Calculated properties

compound & method & remark & result \\
\hline
gas-phase reaction YCl2(NEt2) → YCl2 + NEt2 & ωB97M(2)//PBE0-D3(BJ) & not checked against measurements & bond dissociation enthalpy at 298 K 368.2 kJ mol⁻¹ \\
the gas-phase reaction GaFCl2 → GaFCl + Cl & CCSD(T)//PBE0-D3(BJ) & not checked against measurements & bond dissociation enthalpy at 298 K 403.7 kJ mol⁻¹ \\
the gas-phase reaction Zn(iBu)2 → Zn(iBu) + iBu & PBE0-D3(BJ) & the same calculation in ωB97M-V missed its lab check & bond dissociation enthalpy at 298 K 274.7 kJ mol⁻¹; reaction entropy at 298 K and 1 bar 201 J/(mol K) \\
gas-phase reaction VOBr3 → VOBr2 + Br & ωB97M-V//PBE0-D3(BJ) & unsure, as CCSD(T) disagrees & bond dissociation enthalpy at 298 K 219.9 kJ mol⁻¹; reaction Gibbs free energy at 298 K and 1 bar 175 kJ mol⁻¹; reaction Gibbs free energy at 500 K and 1 bar 145 kJ mol⁻¹; reaction Gibbs free energy at 700 K and 1 bar 115 kJ mol⁻¹ \\